When monoclinic (NH₄)₂Fe(C₂O₄)Cl₃·2H₂O (No. 11) is calculated with r2SCAN + SOC, the magnetic anisotropy constant is 0.019 MJ/m³ and the magnetic anisotropy energy is 0.035 meV per magnetic atom.

We ran r2SCAN + SOC on tetragonal SnGaNi₆ (No. 123) and found that its magnetic anisotropy constant is -0.20 MJ/m³ and its magnetic anisotropy energy is -0.024 meV per magnetic atom.

When monoclinic Ti₃Te₂Se₂ (No. 12) is calculated with r2SCAN + SOC, the magnetic anisotropy constant is 0.028 MJ/m³ and the magnetic anisotropy energy is 0.0092 meV per magnetic atom.

We ran r2SCAN + SOC on hexagonal Fe₃VZr₂ (No. 194) and found that its magnetic anisotropy constant is 1.23 MJ/m³, its magnetic anisotropy energy is 0.18 meV per magnetic atom, its magnetic anisotropy field is 6.5 T, its magnetic hardness parameter is 2.60 and its bound on the energy product is 45 kJ/m³.